Relaxed structures from a DFT study of Rh at the Σ5 (310)[001] symmetric tilt grain boundary in fcc Cu

They can include metastable forms and reference structures, such as a clean host or a free molecule. Learned potentials proposed many of the starting structures, and made any amorphous part.

A slab (Cu159Rh), relaxed in r2SCAN with the first 24 atoms held:
160
Lattice="7.1513 5.6536 0 -7.1513 5.6536 0 0 0 35.08" pbc="T T F"
Cu -0.896 1.426 16.55
Cu -4.472 7.081 16.55
Cu -0.896 7.08 16.55
Cu 2.679 7.08 16.55
Cu -2.684 3.153 16.962
Cu 0.891 3.153 16.962
Cu -2.684 8.807 16.962
Cu 0.891 8.807 16.962
Cu 0.891 0.918 18.105
Cu -4.472 4.739 18.09
Cu -0.896 4.739 18.09
Cu 2.679 4.74 18.09
Cu -2.684 6.572 18.105
Cu 0.891 6.572 18.105
Cu 4.467 6.572 18.105
Cu -0.896 10.393 18.09
Cu -2.684 3.146 19.253
Cu 0.891 3.147 19.253
Cu -2.684 8.8 19.253
Cu 0.891 8.8 19.253
Cu -0.896 1.416 19.671
Cu -4.472 7.071 19.671
Cu -0.896 7.07 19.671
Cu 2.679 7.07 19.671
Cu -4.493 4.851 6.465
Cu -0.865 4.852 6.465
Cu 2.675 4.872 6.491
Cu -0.883 10.525 6.492
Rh -2.68 6.562 6.933
Cu 0.901 0.869 6.992
Cu 0.893 6.524 6.993
Cu 4.473 6.517 7
Cu -0.889 2.554 7.475
Cu 2.645 2.578 7.463
Cu -0.853 8.232 7.464
Cu 2.683 8.209 7.475
Cu -2.679 4.23 7.997
Cu 0.887 4.234 8.02
Cu 4.472 4.211 7.998
Cu 0.906 9.887 8.02
Cu -4.469 5.976 8.643
Cu -0.891 5.976 8.643
Cu 2.687 5.978 8.632
Cu 6.258 5.977 8.632
Cu 0.892 2.025 9.193
Cu -2.681 7.683 9.201
Cu 0.9 7.678 9.193
Cu 4.473 7.683 9.19
Cu -4.465 3.705 9.749
Cu -0.897 3.707 9.749
Cu 2.682 3.709 9.746
Cu -0.891 9.361 9.745
Cu -6.257 5.394 10.313
Cu -2.682 5.393 10.314
Cu 0.896 5.395 10.313
Cu 4.471 5.39 10.307
Cu -0.894 1.435 10.885
Cu -4.472 7.092 10.888
Cu -0.891 7.091 10.887
Cu 2.686 7.087 10.884
Cu -2.682 3.134 11.451
Cu 0.892 3.135 11.454
Cu -2.682 8.784 11.451
Cu 0.895 8.787 11.453
Cu -4.469 4.828 12.013
Cu -0.894 4.828 12.013
Cu 2.685 4.826 12.017
Cu -0.896 10.48 12.016
Cu 0.893 0.863 12.579
Cu -2.682 6.517 12.578
Cu 0.896 6.517 12.579
Cu 4.47 6.518 12.577
Cu -0.895 2.564 13.145
Cu 2.681 2.564 13.145
Cu -0.893 8.217 13.144
Cu 2.683 8.217 13.143
Cu -2.683 4.261 13.719
Cu 0.892 4.263 13.716
Cu 4.469 4.262 13.719
Cu 0.894 9.916 13.716
Cu -4.471 5.954 14.283
Cu -0.896 5.954 14.283
Cu 2.681 5.954 14.284
Cu 6.256 5.953 14.284
Cu 0.892 1.978 14.824
Cu -2.683 7.632 14.823
Cu 0.893 7.631 14.824
Cu 4.468 7.63 14.825
Cu -4.472 3.718 15.405
Cu -0.897 3.718 15.404
Cu 2.678 3.718 15.404
Cu -0.895 9.371 15.404
Cu -6.259 5.379 16.005
Cu -2.684 5.38 16.006
Cu 0.892 5.379 16.006
Cu 4.468 5.379 16.006
Cu -6.261 5.373 20.2
Cu -2.685 5.373 20.2
Cu 0.891 5.373 20.2
Cu 4.467 5.373 20.2
Cu -4.472 3.713 20.801
Cu -0.897 3.714 20.801
Cu 2.679 3.713 20.802
Cu -0.897 9.367 20.802
Cu 0.892 1.97 21.393
Cu -2.683 7.624 21.393
Cu 0.892 7.624 21.393
Cu 4.468 7.623 21.392
Cu -4.47 5.945 21.932
Cu -0.894 5.945 21.933
Cu 2.681 5.945 21.932
Cu 6.257 5.945 21.932
Cu -2.682 4.255 22.488
Cu 0.894 4.256 22.489
Cu 4.469 4.256 22.489
Cu 0.894 9.909 22.488
Cu -0.894 2.561 23.066
Cu 2.682 2.561 23.067
Cu -0.894 8.214 23.067
Cu 2.682 8.214 23.067
Cu 0.893 0.86 23.637
Cu -2.682 6.513 23.637
Cu 0.893 6.513 23.637
Cu 4.469 6.514 23.637
Cu -4.47 4.822 24.197
Cu -0.895 4.822 24.197
Cu 2.681 4.823 24.196
Cu -0.894 10.476 24.196
Cu -2.682 3.128 24.763
Cu 0.893 3.128 24.763
Cu -2.682 8.781 24.762
Cu 0.894 8.781 24.763
Cu -0.894 1.442 25.333
Cu -4.47 7.096 25.333
Cu -0.894 7.095 25.333
Cu 2.682 7.095 25.333
Cu -6.257 5.413 25.893
Cu -2.682 5.413 25.893
Cu 0.894 5.413 25.893
Cu 4.47 5.413 25.893
Cu -4.468 3.713 26.443
Cu -0.893 3.713 26.443
Cu 2.683 3.713 26.443
Cu -0.893 9.367 26.443
Cu 0.896 1.959 27.068
Cu -2.68 7.612 27.067
Cu 0.896 7.612 27.068
Cu 4.472 7.612 27.068
Cu -4.468 5.946 27.607
Cu -0.893 5.945 27.608
Cu 2.683 5.946 27.608
Cu 6.259 5.946 27.607
Cu -2.68 4.257 28.081
Cu 0.896 4.258 28.081
Cu 4.472 4.257 28.08
Cu 0.896 9.911 28.08
Cu -0.892 2.605 28.582
Cu 2.684 2.605 28.582
Cu -0.892 8.258 28.581
Cu 2.684 8.258 28.582
